Computed values

We ran GGA-PBEsol on rhombohedral Fe₂OS in R3m (remark: doubtful) and found that its density of states within about 0.2 eV of the Fermi level is 0.508 states/eV per atom.

When orthorhombic VTaSi₂ in Pmmm is calculated with GGA-PBE, the density of states within about 0.2 eV of the Fermi level is 0.598 states/eV per atom, the mean Fermi velocity is 5.354 10⁵ m/s, the shear modulus (Hill average) is 83.29 GPa, the Young's modulus (Hill average) is 215.8 GPa, the Poisson's ratio (Hill average) is 0.296 and the longitudinal speed of sound in a polycrystal is 5.885 km/s.

We ran LDA on trigonal GaBNP in P3m1 and found that its density of states within about 0.2 eV of the Fermi level is 0.156 states/eV per atom and its mean Fermi velocity is 11.87 10⁵ m/s.

When tetragonal La₂AgCuGe₄ in P4̄m2 is calculated with LAK, the density of states within about 0.2 eV of the Fermi level is 0.651 states/eV per atom.

We ran r²SCAN on AuInSn in P3m1 and found that its density of states within about 0.2 eV of the Fermi level is 0.421 states/eV per atom and its mean Fermi velocity is 11.18 10⁵ m/s.

We ran vdW-DF on Cr2Mn2C in P4/mmm and found that its density of states within about 0.2 eV of the Fermi level is 1.208 states/eV per atom.

When ScZr2C3 in I4/mmm (+4.5% biaxial strain in the (110) plane) is calculated with GGA-PBE, the density of states within about 0.2 eV of the Fermi level is 0.336 states/eV per atom.

When ZrReS4 in P-6m2 (-1% biaxial strain in the (0001) plane) is calculated with vdW-DF, the density of states within about 0.2 eV of the Fermi level is 0.561 states/eV per atom.

When hexagonal NbMoN₂ in P6̄m2 (at 7.5 gigapascals) is calculated with GGA-PBEsol, the density of states within about 0.2 eV of the Fermi level is 0.423 states/eV per atom and the mean Fermi velocity is 5.126 10⁵ m/s.

When tetragonal niobium dioxide (NbO₂) in I4₁/amd ((001) biaxial strain, ε∥ = +3%, ε⊥ = 0) is calculated with r²SCAN, the density of states within about 0.2 eV of the Fermi level is 0.303 states/eV per atom.

When orthorhombic Pb₂SbVO₆ in Amm2 (under uniaxial strain of +2% in the [010] direction) is calculated with GGA-PBEsol, the density of states within about 0.2 eV of the Fermi level is 0.342 states/eV per atom, the spin polarisation near the Fermi level is 85.13 %, the largest spin moment on one atom is 1.328 μB, the energy relative to the unstrained cell is 2.773 meV/atom and the uniaxial stress, positive in tension is 3.505 GPa.

When a sheet of HfZrVSe6 (+2% biaxial strain in its plane) is calculated with LDA, the density of states within about 0.2 eV of the Fermi level is 0.675 states/eV per atom, the spin polarisation near the Fermi level is 38.24 % and the largest spin moment on one atom is 1.641 μB.

When orthorhombic Sn₄PbSi₃ in Pmm2 (in the unit cell of Sn₄GeSi₃) is calculated with GGA-PBE, the density of states within about 0.2 eV of the Fermi level is 0.123 states/eV per atom.

When NiAs-type MoN in P63/mmc (at 10 GPa) is calculated with GGA-PBE, the density of states within about 0.2 eV of the Fermi level is 0.468 states/eV per atom and the mean Fermi velocity is 6.948 10⁵ m/s.

When cubic Pb₂ZrNbO₆ in Fm3̄m (+2.25% [110]/[001] shear strain) is calculated with GGA-PBEsol, the density of states within about 0.2 eV of the Fermi level is 0.368 states/eV per atom.

When rhombohedral Cd₂SeTe in R3̄m (in the unit cell of Sn₂SeTe) is calculated with GGA-PBEsol, the density of states within about 0.2 eV of the Fermi level is 0.386 states/eV per atom and the mean Fermi velocity is 3.856 10⁵ m/s.